First-principles data

With DFT (r2SCAN), we obtain for YPd [Pnma, No. 62] a computed band gap of 0.00 eV.
With hybrid DFT (HSE06), we obtain for ZnVO3F [C2/m, No. 12] a computed least direct gap of 4.12 eV.
With hybrid DFT (HSE06), we obtain for BeAl2SiN4 [Pc, No. 7] a computed least direct gap of 6.51 eV.
Calculations on Ba2TeS [R-3m] with the study of doping limits (r2SCAN+rVV10, against HSE06's band edges) yield a p-type doping limit above the valence-band top of -0.31 eV, a n-type doping limit below the conduction-band bottom of -1.53 eV and a higher doping limit of -0.31 eV.
Calculations on a (001)-oriented Zr2Co2Ga3Al7 surface [Pmm2, No. 25] (without spin polarization) with DFT (r2SCAN) yield a surface energy of 1.44 J/m².
Calculations on a (001)-oriented CuHgBeAlTe4 surface [I-4, No. 82] with r2SCAN+rVV10 (remark: may be polar) yield a surface energy of 0.61 J/m².
Calculations on ZrTiNi2Ge2 [P-4m2, No. 115] with DFT (r2SCAN) yield a volume of 15.8 Å³ per atom.
Calculations on ScRhTe [P63mc, No. 186] with DFT (r2SCAN) yield a formation energy of -1.16 eV per atom.
With r2SCAN+rVV10, we obtain for Mg8Hg23TcSe32 [P-42m, No. 111] (remark: the magnetic order is undecided) a largest atomic moment of 3.27 μB, a magnetisation of 0.00 T, a size of the spin polarisation at Fermi level of 0.00 % and a lead of parallel spins over the best other order of -3 meV per magnetic atom.
In experiments on CaO2 (I4/mmm), the density is 3.23 g/cm³. With r2SCAN+rVV10, we obtain for calcium peroxide (CaO2) [I4/mmm, No. 139] a density of 3.39 g/cm³, an energy above competing phases of 76 meV/atom and a cohesive energy of 4.79 eV/atom.
With DFT (r2SCAN), we obtain for Cs5Ge3 [P-4b2, No. 117] a computed band gap of 0.00 eV.
With PBE0, we obtain for Sr3AcO3N [Immm, No. 71] a formation energy of -2.34 eV per atom.
With DFT (r2SCAN), we obtain for Ti12CuB6C6 [P-1, No. 2] (without spin polarization) a volume of 10.8 Å³ per atom.
With DFT (r2SCAN), we obtain for CaGe3 [Cmcm] a density of 4.88 g/cm³, an energy above competing phases of 180 meV/atom, a cohesive energy of 3.67 eV/atom and a states at Fermi level of 0.33 per eV per atom.
With DFT (r2SCAN), we obtain for BaMo6O12 [R-3, No. 148] a magnetic moment of 0.00 μB per atom.
With DFT (r2SCAN), we obtain for Ti5Mo2Zn2C6 [R-3m] a shear modulus of 140 GPa and a Young's modulus of 344 GPa.
Calculations on Nb3V8S21 [P-3, No. 147] with DFT (r2SCAN) yield a density of 3.69 g/cm³, an energy above competing phases of 37 meV/atom and a cohesive energy of 4.81 eV/atom.
With DFT (r2SCAN), we obtain for Re23OsAl24Si24H [P1, No. 1] (without spin polarization) a computed band gap of 0.30 eV.
With DFT (PBEsol), we obtain for a (130)-oriented HfZn surface [Cmcm, No. 63] a surface energy of 1.81 J/m².
Calculations on InAlO3 [R32, No. 155] with G0W0 from r2SCAN (with r2SCAN's spin-orbit coupling added) yield a computed least direct gap by G0W0 with spin-orbit coupling of 5.29 eV and a computed excess of the least direct gap over the band gap by G0W0 with spin-orbit coupling of 0.31 eV.
Calculations on a (100)-oriented TiRuTe surface [F-43m, No. 216] with r2SCAN+rVV10 yield a surface energy of 1.86 J/m².
With DFT (r2SCAN), we obtain for the neutral Ca vacancy (VCa) in Ca2PtAsTe [P63/mmc, No. 194] a change of the net moment by a vacancy of 0.00 μB.
Calculations on lanthanum(III) selenide (La2Se3) [Pnma, No. 62] with r2SCAN+rVV10 yield a magnetic moment of 0.00 μB per atom.
With DFT (r2SCAN), we obtain for LiYHf5Zr10O30 [P1, No. 1] a formation energy of -3.58 eV per atom.
With DFT (r2SCAN), we obtain for BiSc3(BO3)4 [R-3, No. 148] a formation energy of -2.95 eV per atom.
Calculations on La3Ga5O12 [Ia-3d] with DFT (r2SCAN) yield a bulk modulus of 161 GPa.
With DFT (r2SCAN), we obtain for a (001)-oriented Ta9TlGaTe4 surface [P4/mmm, No. 123] a surface energy of 0.16 J/m².
With RPBE, we obtain for a (110)-oriented TaW surface [Fd-3m, No. 227] an adsorption energy of H by RPBE of -0.79 eV.
With r2SCAN+U, we obtain for Ba8Cu4(AsO4)7(PO4) [Pm, No. 6] a magnetic moment of 0.00 μB per atom.
Calculations on Zn4Ta2O9 [C2/c, No. 15] with DFT (r2SCAN) yield a density of 7.24 g/cm³, an energy above competing phases of 19 meV/atom and a cohesive energy of 5.47 eV/atom.
With DFT (r2SCAN), we obtain for Co4AlSi3 [Im-3m, No. 229] a density of 6.79 g/cm³, an energy above competing phases of 46 meV/atom, a cohesive energy of 5.02 eV/atom and a states at Fermi level of 0.14 per eV per atom.
With DFT (r2SCAN), we obtain for Y2Hf4Ga3N3 [Cmcm] a volume of 16.4 Å³ per atom.